DFT results

According to PW91, hexagonal ordered Ta0.5Nb0.5C (P-6m2) has a density of states within about 0.2 eV of the Fermi level of 0.402 states/eV per atom. According to PBEsol, tetragonal NiFe(110) surface (P4/mmm) (5.1 Å slab) has a density of states within about 0.2 eV of the Fermi level of 1.261 states/eV per atom, a spin polarisation near the Fermi level of -65.65 % and a largest spin moment on one atom of 2.920 μB.